{"compound": "Ti3Mo5", "space_group": "P4/mmm", "method": "OFR2", "remark": "doubtful: it includes the strain energy of another functional's geometry", "E − E(Cmmm) [meV per atom]": -47.31}
{"compound": "Pt5Cu", "space_group": "Amm2", "method": "TPSS", "remark": "doubtful: it includes the strain energy of another functional's geometry", "E − E(Cmmm) [meV per atom]": 82.66}